Simulation summary

tetragonal AlAg4Ca5 (P4/mmm) by r2SCAN+SOC -> ΔHf -0.26 eV/atom
trigonal Al3CuAg2 (P3m1) by GGA-PBEsol -> a 2.877 Å, unit-cell edge length c 12.89 Å, theoretical density 6.476 g/cm³, mean nearest-neighbor separation 2.670 Å
tetragonal CdBaNaP (P4/nmm) by PET-OMat-S (machine-learned potential) -> softest optical mode frequency at q = 0 (negative if unstable) 25.18 cm⁻¹
CsSrCO3F (P-6m2), -3% biaxial strain in the (11-20) plane by GLLB-SC -> effective mass of electrons 0.55 m₀
hexagonal ZnCaOTe (P63mc) by MACE-MPA-0 (machine-learned potential) -> elastic constant C44 17.39 GPa, Poisson's ratio νH in the Hill approximation 0.301, isotropic aggregate VP 4.069 km s⁻¹, aggregate shear-wave velocity VS 2.172 km s⁻¹, Debye characteristic temperature from elastic data 258.3 K
rhombohedral Co8WTa3 (R3m), nonmagnetic calculation by GGA-PBEsol -> electronic DOS in a window of about ±0.4 eV centered on the Fermi energy 1.483 states/eV per atom, relative energy (reference: run with ferromagnetic initial moments) 0.99 meV per Co atom
orthorhombic Y5AsSe4 (Immm) by GGA-PBEsol -> V/N 23.2 Å^3/atom
RaAs2O6 (P-31m) by HSE -> ΔHf -1.81 eV/atom
tetragonal AgBiSe2 (P-421m) by GGA-PBEsol -> incompressibility 52 GPa
monoclinic Zn2AgCu3Si2S8 (C2) by MS-PBEl -> calculated smallest valence-to-conduction band gap at the same k-point 1.473 eV
LaVMnP2 (I-4m2) by rVV10 (remark: doubtful) -> orbital part of the moment on the most strongly magnetic element 0.030 Bohr magnetons, Poisson's ratio νH in the Hill approximation 0.318, isotropic aggregate VP 4.991 km s⁻¹, aggregate shear-wave velocity VS 2.579 km s⁻¹, Debye characteristic temperature from elastic data 329.4 K
NaScAg2Cl6 (R3), at 3 GPa by DD-r2SCANH -> calculated smallest valence-to-conduction band gap at the same k-point 5.716 eV
Ti2V2C3 (R3m), +1% biaxial strain in the (0001) plane by r²SCAN -> electronic DOS in a window of about ±0.2 eV centered on the Fermi energy 0.433 states/eV per atom, strain energy Es 2.861 meV per atom, average in-plane stress (tensile positive) 4.476 GPa
hexagonal NiHfGe (P-62m) by PBEsol+DMFT -> maximum PM-phase persistent d-shell moment 0.061 Bohr magnetons, maximum instantaneous local moment of a d shell 1.017 Bohr magnetons, quasiparticle mass enhancement 1.169
cubic inverse perovskite Ca3SiO by LDA -> ΔHf -1.68 eV/atom
tetragonal Ni8Co (I4/mmm) by EAM (force field) -> V/N 10.9 Å^3/atom